Computed values

We ran ωB97X-D3(BJ) on gaseous TaCl2(OH)⁻ (doublet, rearranged, anion of: dichloro(hydroxo)tantalum) and found that its zero-point energy is 0.366 eV, its lowest harmonic wavenumber is 70 cm-1 and its highest harmonic wavenumber is 3479 cm-1.
We ran ωB97X-D3(BJ) on gaseous Fe(CO)3(PF3) (name: tricarbonyl(trifluorophosphine)iron) (remark: a ground state's spin is unsure) and found that its zero-point energy is 0.955 eV.